Compound & Space group & System & Method & Remark & Result \\
\hline
Ga1 In1 Ni4 Zr2 & P-3m1 & - & DFT (PBEsol) & - & mean density of states in a window of roughly ±0.2 eV centred on EF 0.645 states/eV per atom; G_Hill 61.38 GPa; Hill-averaged Young's modulus 163.3 GPa; C11 254.1 GPa; C12 127.5 GPa; C13 109.8 GPa \\
WRhPtNi & I-4m2 & (100) surface, 5.7 Å film & DFT (r2SCAN) & - & calculated energy gap 0.00 eV \\
F4 Ge1 Mg1 & P1 & ultrathin sheet, 1 ML & r²SCAN+rVV10 & - & calculated energy gap 5.97 eV \\
Ag1 La2 Ni2(101) surface & P4/mbm & 10.1 Å thick film & hybrid DFT (HSE06) & doubtful: it includes the strain energy of another functional's geometry & surface energy 1.07 J m-2 \\
Co4 Nb1 Rh1 & F-43m & neutral nitrogen at an interstitial site, 24-atom cell, chemical potentials of the pure elements & vdW-DF2 & doubtful: it includes the strain energy of another functional's geometry & formation energy E_f 1.77 eV \\
Ag5 Sr1 & F-43m & neutral oxygen at an interstitial site, periodic cell with 24 atoms & DFT (PBEsol) & - & mean density of states in a window of roughly ±0.4 eV centred on EF 0.351 states/eV per atom \\
Pt3 Rh1 & P4/mmm & - & TASK & - & mean density of states in a window of roughly ±0.2 eV centred on EF 1.730 states/eV per atom; ⟨vF⟩ 3.484 10⁵ m/s \\
Au7 Pd5(100) surface & C2/m & 19.3 Å thick film & rev-vdW-DF2 & - & work function Φ 5.46 eV \\
As1 Lu6 S4 & Cmcm & - & HISS & - & mean density of states in a window of roughly ±0.4 eV centred on EF 0.392 states/eV per atom \\
B3 N2 P1 & I-4m2 & - & HISS & - & calculated lowest direct band-gap energy E_dir 3.147 eV \\
Al5 Ni1 Rh6 & Cmmm & - & DFT (PBEsol) & - & K0 217 GPa \\
Al2 C1 O1 Sc6 & Fm-3m & gallium substitutional on aluminum, sublattice concentration 1/8 & SG4 & - & mean density of states in a window of roughly ±0.4 eV centred on EF 0.454 states/eV per atom \\
Cd1 Hg1 Mg2 Se4 & P3m1 & lithium substitutional on cadmium, sublattice concentration 1/4 & DFT (r2SCAN) & doubtful: the moment doesn't fit the electron count, so bands are partly filled on this k-mesh & net spin magnetisation per cell 0.555 μ_B; maximum site-projected spin moment 0.064 μ_B \\
Mg14 Sn1 Y1 & P-6m2 & neutral magnesium vacancy (next to 12 Mg), periodic cell with 32 atoms & DFT (PBEsol) & - & mean density of states in a window of roughly ±0.4 eV centred on EF 0.548 states/eV per atom \\
Pt1 Se1 Te1 & P-3m1 & neutral tellurium self-interstitial, periodic cell with 24 atoms & DFT (LDA) & - & mean density of states in a window of roughly ±0.4 eV centred on EF 0.356 states/eV per atom \\
Hf2 In3 Zr1 & - & (010) slab, ~13 Å slab cut parallel to {110} of the tetragonal parent structure, with Cd occupying the outermost In sites & optB88-vdW & - & work function Φ 4.01 eV \\
Nb1 Pd6 Zn1 & P4/mmm & - & DFT (PBEsol) & - & mean density of states in a window of roughly ±0.4 eV centred on EF 0.499 states/eV per atom \\
SnO2 (tin dioxide) & P63/mmc & - & DFT (r2SCAN) & doubtful & hole effective mass mh* harmonically averaged over directions 3.512 mₑ \\
Mg5 P4 Sr1(11-20) surface & P-3m1 & 6.3 Å thick film & hybrid DFT (HSE06) & - & surface energy 0.94 J m-2 \\
V2CrGaO6 & R3 & Pb substituting for V (site 1 of 2), 1 in 8 & DFT (r2SCAN) & - & energy of substitution 5.24 eV \\
Au1 Bi1 Sn1 & F-43m & - & vdW-DF-C09 & - & ΔHf 0.00 eV atom⁻¹ \\
Ge1 Se4 Sn1 & P21/m & ultrathin sheet, 1 ML & BEEF-vdW & doubtful: it includes the strain energy of another functional's geometry & ΔHf -0.13 eV atom⁻¹ \\
Gd2S3-type scandium oxide(100) surface & - & 11.2 Å thick film & hybrid DFT (HSE06) & - & average distance from each atom to its closest neighbor 2.079 angstrom; slab thickness d between the centres of the outermost atoms 10.44 angstrom; minimum distance between any two atoms 2.017 angstrom \\
Co2 Fe1 N1 Rh1 & P2/m & carbon substitutional on nitrogen, sublattice concentration 1/6 & DFT (r2SCAN) & - & energy of substitution 0.86 eV \\